Computed values

With r²SCAN, we obtain for Ag at the Σ7 symmetric tilt grain boundary with [0001] tilt axis and (21-30) boundary plane in hcp Ru (1 solute atom per 0.61 nm²) (remark: not checked against measurements; the host has moments that may be an artifact) a solute energy at the most stable free-surface site on either side of the fracture, relative to substitutional solution in bulk Ru (negative = segregates) of -2.62 eV. With optB88-vdW//rev-vdW-DF2, we obtain for splitting of chemisorbed SiHCl2 into adsorbed SiHCl and a chlorine adatom on Si-terminated Mo3Si(110) (remark: the same calculation in rev-vdW-DF2 missed its lab check) a barrier height from the adsorbed reactant to the transition state of 0.21 eV. With PBE0-D3(BJ)//ωB97X-D3(BJ), we obtain for SiCl(CH3)3 + SiH3N(CH3)2 → Si(CH3)3(N(CH3)2) + SiH3Cl (ligand exchange, gas phase) (remark: not checked against measurements) an enthalpy of activation at 298 K (singlet pathway, from separated reactants) of 109.8 kJ mol⁻¹. Calculations on sphalerite-structure AlN:Lu (41.7 at.% of cations) (zero stress, one Al28Lu20N48 special quasirandom structure (SQS)) with GGA-PBEsol (remark: the same calculation in HSE06 missed its lab check) yield a computed E_gap (counting any defect levels) of 2.50 eV. With r²SCAN, we obtain for substitutional Ta on the W site in amorphous WN (averaged over sites) (remark: not checked against measurements; a learned potential made the glass) an E_sub (vs. bulk Ta and bulk W) of -1.54 eV. Calculations on PdMgY (P-62m) (after r2SCAN structural relaxation) with r²SCAN yield a (ρ₀λ)_a, constant mean free path of 24.4 ×10⁻¹⁶ Ω m², a ρ₀λ product along c (constant mean free path approximation) of 10.2 ×10⁻¹⁶ Ω m² and a resistivity scaling figure of merit ρλ (constant-λ approximation, from orientation-averaged σ) of 16.6 ×10⁻¹⁶ Ω m². Calculations on the second intermediate in the aqueous cleavage of the Si-O bond of Si(OH)3-OSi(OH)3 (a cluster model of SiO2) by acid hydrolysis with H3O⁺ (4 further explicit waters, etchant at 1 mol/L, associative path; at this point: adduct) with B3LYP-D4/C-PCM yield a Si–O(leaving group) distance of 1.881 Å. Calculations on the reaction HfCl4 → HfCl3* + Cl* at a full inhibitor layer of N,N-dimethylaniline (bound by PhNMe2 → C8H10N* + ½ H2; 2.0 per nm²) on bare W(110) (1.48 nm² cell, gas at 10 Pa) with transition-state theory on r2SCAN+rVV10 (remark: not checked against measurements; the product can fall back, so it assumes a further step that takes 1 s; with estimated vibrations) yield a log10 of the net turnover frequency in s⁻¹ at 150 °C, neglecting competing reactions of -3.1, a log10 of the net turnover frequency in s⁻¹ at 250 °C, neglecting competing reactions of -5.1 and a log10 of the net turnover frequency in s⁻¹ at 350 °C, neglecting competing reactions of -6.5. With r2SCAN-D4//ωB97X-D3(BJ), we obtain for the gas-phase dissociative ionization e⁻ + PH2(OSiMe3) → PH2 + OSiMe3⁺ (rearranged) + 2 e⁻ (remark: not checked against measurements) a thermochemical onset at 0 K of 9.80 eV. With transition-state theory on r2SCAN+rVV10, we obtain for the reaction [C2H3O2]* + Ru(EtCp)2 → EtCp* + [C2H3O2]Ru(EtCp)* (Ru(EtCp)2 = bis(ethylcyclopentadienyl)ruthenium) at a full inhibitor layer of acetic acid (bound by AcOH + OH* → C2H3O2* + H2O; 5.4 per nm²) on amorphous Al2O3 with 7.2 OH per nm² (1.11 nm² cell, gas at 10 Pa) (remark: not checked against measurements; crowded by its periodic images; from a constrained structure, not a true saddle; one patch of a glass that a learned potential made; the reference layer relaxed to a lower form; the slab has a lower form; with estimated vibrations) an activation energy for reaction out of the adsorbed state from the Arrhenius equation at 250 °C of 5.13 eV, a log10 of the prefactor of the reaction from the adsorbed state in s⁻¹ at 250 °C of 11.9 and a log k (base 10, k in s⁻¹) for the surface reaction from the adsorbed state at 250 °C of -37.6. With PBE0-D3(BJ)//ωB97X-D3(BJ), we obtain for gaseous In(NH3) (name: ammineindium) (remark: not checked against measurements) a vertical ionization potential of 4.93 eV, an adiabatic ionization energy (AIE) of 4.96 eV, an adiabatic electron affinity for forming the anion as weakly bound fragments of 0.24 eV and a VDE (fragmented anion, loosely held together) of 0.52 eV. With optB88-vdW//r2SCAN+rVV10, we obtain for the reaction [C2H5O]* + MoCl5 → Cl* + [C2H5O]MoCl4 at a full inhibitor layer of ethanol (bound by EtOH + OH* → C2H5O* + H2O; 3.4 per nm²) on amorphous SiO2 with 4.1 OH per nm² (1.45 nm² cell) (remark: not checked against measurements; one patch of a glass that a learned potential made; the slab has a lower form) an E_TS − E(separated reactants) of 0.21 eV, an activation barrier relative to the adsorbed state of 1.06 eV, a reaction energy to the adsorbed products, relative to the separated reactants of -0.94 eV and a ΔE, separated reactants → separated products of 0.09 eV. With rev-vdW-DF2, we obtain for solid Ga(acac)(Me)2 (molecular solid in P-1, primitive cell of 2 formula units, assumed to pack like the corresponding indium compound) a dens. of 1.517 g/cm^3 and a wavenumber of the lowest-lying optical phonon at the Brillouin zone center of 43 cm-1. Calculations on the dissociation of adsorbed CH3CCH into adsorbed CH2CCH and H on Rh(211) with rev-vdW-DF2 (remark: not checked against measurements) yield a ΔE_rxn (species adsorbed separately) of -0.03 eV. With B2GP-PLYP-D3(BJ)//ωB97X-D3(BJ), we obtain for gaseous LiBr (name: lithium bromide) (remark: not checked against measurements) a vertical ionization potential of 9.19 eV, an adiabatic ionization energy (AIE) of 8.95 eV, a vertical electron affinity (VEA) of 0.61 eV, an electron affinity E(optimized neutral) − E(optimized anion) of 0.66 eV and a vertical detachment energy of the anion of 0.69 eV. Calculations on the aqueous oxidation of the Si-Si bond of Si(OSiH3)(SiH3)2-SiH3 (a cluster model of silicon under its native oxide) by HO2⁻ (3 additional explicit water molecules, 1 M etchant, stepwise oxidation) with B3LYP-D4/C-PCM (remark: this method missed its lab check; rough, as its top isn't a saddle) yield a Gibbs free energy increase at 25 °C between the two points that define the ωB97M-V barrier of 20.6 kJ mol⁻¹. With rev-vdW-DF2//r2SCAN+rVV10, we obtain for the reaction MoO2Cl2 → MoO2Cl* + Cl* at a full inhibitor layer of butanethiol (bound by BuSH → C4H9S* + H*; 0.8 per nm²) on clean, unfunctionalized surface of amorphous HfO2 (lateral cell area: 1.19 nm²) (remark: not checked against measurements; one patch of a glass that a learned potential made) a reaction energy to the adsorbed products, relative to the separated reactants of -2.06 eV. Calculations on the reaction Ir(acac)(CO)2* → Ir(CO)2* + acac* on Ir(111) precovered with 2.5 acac per nm² (1.61 nm² cell, acac: acetylacetonate) with r2SCAN+rVV10//rev-vdW-DF2 (remark: the same calculation in rev-vdW-DF2 missed its lab check on clean surfaces' barriers; DFT didn't follow the whole path) yield a barrier height from the adsorbed reactant to the transition state of 1.09 eV, a transition-state energy referenced to the vapor-phase reactant of -0.99 eV and a ΔE_TS relative to the clean surface (gas-phase reference for both) of 1.40 eV. Calculations on interstitial Li in amorphous SrTiO3 (net charge +1, mean of per-cell minimum-energy sites) with r²SCAN (remark: this method missed its lab check; a learned potential made the glass) yield a d_min(Li–X), X = any neighbouring atom of 1.85 Å. With r2SCAN-D4//ωB97X-D3(BJ), we obtain for the gas-phase dissociative ionization e⁻ + SeCl(OMe) → SeCl + OCH3⁺ (rearranged) + 2 e⁻ (remark: not checked against measurements) a thermochemical onset at 0 K of 9.61 eV. Calculations on gaseous Ga(NEt2)3 (name: tris(diethylamido)gallium) with ωB97X-D3(BJ) yield a center–ligand internuclear distance R(Ga–N) of 1.834 Å, a smallest nitrogen–gallium–nitrogen angle of 115 deg and a largest N–Ga–N bond angle of 124 deg. Calculations on the etch step HBr(g) → Br (on 1 Zn) + H (on 1 O) (HBr splitting its H-Br bond, starting over Zn and O) on bare wurtzite ZnO(10-10) (1.34 nm² cell) with RPBE//r2SCAN+rVV10 (remark: not checked against measurements) yield a product energy minus the sum of the isolated reactant energies of -1.75 eV and an energy of the same dissociation (from the separated reactants to its lowest product found, which may be bonded otherwise than in the equation) of -1.83 eV. With HSE06 on r2SCAN geometries, we obtain for a Ga atom (bonded to 5 O; to 4 O without the defect; 3.51 Å from the defect) at interstitial H (charge -1; as a hydroxyl; nearest metals In at 2.5 Å, In at 2.6 Å, In at 2.6 Å, In at 2.7 Å and Zn at 3.4 Å) in amorphous multicomponent oxide with In, Ga and Zn cations in a mole ratio of 5:1:3 (remark: such values missed their lab check; a learned potential made the glass; it may ionize in a larger cell; metals trap two of the electrons, and in HSE06 such forms are almost never as stable as charge +1; includes a lasting rearrangement of the glass) a NQCC C_Q for Ga-71 of -8.2 MHz. Calculations on missing oxygen atom in amorphous In-Ga-Zn oxide with In, Ga and Zn in the atomic ratio 1:3:2 (electron chemical potential at the CBM, ½O2 as the reservoir) with DD-PBE0 (remark: a learned potential made the glass; not checked against measurements) yield a standard deviation over samples of the minimum E_form plus long-range migration barrier, charge state +2 of 0.18 eV. Calculations on the gas-phase dissociation Br2 → Br + Br (parent molecule: bromine) with ωB97M-V//ωB97X-D3(BJ) (remark: not checked against measurements) yield a BDE(0 K) of 1.79 eV. Calculations on Ir(CO)3 on the Al/Ir-terminated (110) surface of IrAl with optB88-vdW//rev-vdW-DF2 (remark: the same calculation in rev-vdW-DF2 missed its lab check) yield a formation energy referenced to solid Ir and gas-phase CH4, H2O and H2 of 3.46 eV. Calculations on SiCl4/t-MoSi2(112) (Si-terminated) with rev-vdW-DF2 yield a change in zero-point vibrational energy (ZPVE) upon adsorption of 0.02 eV, an adsorbate net charge from Bader charge analysis of -0.04 e, a work function shift on adsorption at 1 adsorbate per 1.24 nm² of -0.09 eV and a highest harmonic vibrational frequency of the adsorbate of 594 cm-1. Calculations on the reaction Ca* + 2 F* + 2 Hhfac(g) → Ca vacancy + Ca(hfac)2(g) + 2 HF(g) at a top Ca atom (originally bonded to 7 F) on CaF2(111) (1.52 nm² cell) with HSE06-D3(BJ)//r2SCAN+rVV10 (remark: r2SCAN+rVV10 missed its lab check on which materials etch) yield a ΔE_rxn per atom removed (overall reaction) of 4.69 eV. With rev-vdW-DF2, we obtain for Al(acac)(CH3)2 adsorbed on Al/Rh-terminated RhAl(110) (acac: acetylacetonate) a change in zero-point vibrational energy (ZPVE) upon adsorption of -0.03 eV, an adsorbate net charge from Bader charge analysis of -1.19 e, a work function shift on adsorption at 1 adsorbate per 1.77 nm² of -0.42 eV and a highest harmonic vibrational frequency of the adsorbate of 3033 cm-1. With rev-vdW-DF2, we obtain for W-site Cr paired with a neighbouring S vacancy in free-standing ML 2H-WS2 (remark: its spin or shape changed in this method; such values missed their lab check) a (0/-1) CTL above the VBM of 1.14 eV, a (0/-1) CTL below the CBM of 0.73 eV and a CTL (0/-1) w.r.t. vacuum of -4.79 eV. With HSE06, we obtain for Lu-doped, O-deficient tetragonal Hf0.5Zr0.5O2 (P42/nmc) with Lu on 12.5% of cation sites and compensating vacancies on 3.12% of O sites (zero stress, one Hf14Zr14Lu4O62 special quasirandom structure (SQS)) (remark: not checked against measurements) a computed E_gap (counting any defect levels) of 5.66 eV. With GGA-PBEsol, we obtain for orthorhombic antipolar Hf0.5Zr0.5O2 (space group No. 61, Pbca) containing silicon on 6.25% of its cation sites (lattice-matched to the polar phase's (001) plane under +3% biaxial strain, own minimum-energy orientation, cation disorder from a single Hf15Zr15Si2O64 SQS) (remark: not checked against measurements) a relative phase energy with the monoclinic film taken as zero of 128.9 meV per formula unit.